First-principles data

When the (112̄0) CdMg₂O₄Zn surface (P3m1) (5.1 Å film) is calculated with HSE06@PBE, the conduction band minimum below the vacuum level is 3.76 eV.

We ran PBE on In incorporated on the Si sublattice in C₂SiTa (P6₃mc) (1 in 8) and found that its substitutional energy is 1.66 eV.

When a (001) slab of PbTe (about 10 Å thick, with Sn for the outermost Pb) is calculated with HSE06 (remark: doubtful: the step to a band edge, which was taken from another method's bands, may not hold here), the theoretical minimum vertical band gap is 0.721 eV.

When a nanosheet of Bi₃SbTe₆ is calculated with PBE, the ionization potential is 5.10 eV.